Simulation summary

In the lab, unstrained SiO2 (phase not stated) shows a band gap of 8.8 eV. With HSE06, we obtain for SiO₂ (I4₁/amd) (on the lattice of GeO2) a calculated bandgap energy of 5.6 eV.
Calculations on PtMgSrGe₂ (I4̄m2) (+2.25% biaxial strain in the (001) plane) with PBEsol yield a cell volume per atom of 21 Å3/atom.
With PET-OMat-S+D3(BJ) (machine-learned potential), we obtain for ZnSiN₂ (R3̄m) a lowest zone-center optical phonon frequency (negative if imaginary) of 100.1 1/cm.
With optB88-vdW, we obtain for GeTe₂ (P3̄m1) an average DOS within approximately ±0.2 eV of the Fermi level of 0.640 states/eV per atom and an average Fermi velocity of 10.01 10⁵ m/s.
With HSE06, we obtain for AgYO₂ (P6₃/mmc) a calculated bandgap energy of 3.9 eV.
With r2SCAN, we obtain for SnNi₃ (I4/mmm) (-3% biaxial strain in the (110) plane, other dimensions held) (remark: without LO-TO splitting) a maximum zone-center phonon frequency (no LO-TO splitting) of 297 1/cm.
With HSE06+BSE, we obtain for BaPbLu4O8 (Amm2) a n_BSE(589 nm) of 2.174.
Calculations on PdLaSb (F4̄3m) with HSE06 yield a B_0 of 83 GPa.
Calculations on Ge₃Si₃C₂ (Pmm2) (at 1.5 GPa) with PBEsol yield an average DOS within approximately ±0.2 eV of the Fermi level of 0.075 states/eV per atom.
With PBEsol, we obtain for MgZr3 (P63/mmc) (remark: doubtful: the average over energy may be far from the value at the Fermi level itself, and can even change the other way) an average DOS within approximately ±0.2 eV of the Fermi level of 1.219 states/eV per atom.
Calculations on Al₅Sb₂As₃ (Cm) with r2SCAN yield a mean separation ⟨d⟩ between aluminum and its 4 closest neighbors of 2.547 angstrom.
With r2SCAN, we obtain for Sb₂TlO₄F (C2/m) a lowest zone-center optical phonon frequency (negative if imaginary) of -43.67 1/cm, a one-third of the trace of the high-frequency dielectric tensor of 6.088 and a static refractive index n(0) averaged over directions of 2.467.
With PBEsol, we obtain for PdPtTiMg (F4̄3m) a formation enthalpy of -0.8 eV atom⁻¹.
Calculations on KTlBa2Br6 (R3) with r²SCAN-L yield a cell volume per atom of 42 Å3/atom.
With r2SCAN, we obtain for ZnMg₃Cd₂O₆ (P1) a cell volume per atom of 13 Å3/atom.
With r²SCAN+SOC, we obtain for AgCsPo (P4/nmm) a cell volume per atom of 39 Å3/atom.
Calculations on GaIrMgSr (R3m) with HSE12 yield a cell volume per atom of 24 Å3/atom.
With r2SCAN, we obtain for PtRh (P4/nmm) a bulk resistivity at room temperature of 8 micro-ohm cm.
With r2SCAN, we obtain for CuAuScMg (F4̄3m) a density ρ of 7.952 g/cm^3, an average distance from each atom to its closest neighbor of 2.817 angstrom, a lattice parameter a of 6.507 angstrom and a mean Au-site bond distance (CN = 8) of 2.817 angstrom.
Calculations on Sr5CaAg4Hg2 (C2/m) with SOGGA (remark: doubtful: it includes the strain energy of another functional's geometry) yield a formation enthalpy of -0.3 eV atom⁻¹.
Calculations on TaVP₂ (Pmc2₁) with HSE06 yield a calculated bandgap energy of 0.0 eV.
Calculations on GaZnAu₂Pb (P3m1) with PBEsol+D3(BJ) (remark: doubtful: it includes the strain energy of another functional's geometry) yield a formation enthalpy of 0.0 eV atom⁻¹.
Calculations on Al₃AuHf₃Si₂ (P6̄2m) with HSE06 yield a calculated bandgap energy of 0.0 eV.
Calculations on Sc2CuAgSn2S6 (Cm) with HSE06 yield a density ρ of 4.346 g/cm^3, an average distance from each atom to its closest neighbor of 2.445 angstrom, a lattice parameter a of 13.71 angstrom, a cell parameter along the b axis of 3.785 angstrom, a unit-cell parameter c of 10.18 angstrom and a lattice angle β of the conventional cell of 91.96 degrees.